| Compound | Space group | Case | Theory | Surface energy γ [J m⁻²] |
|---|---|---|---|---|
| IrGa32As7P24 | No. 215 | (100) face | r2SCAN | 1.20 |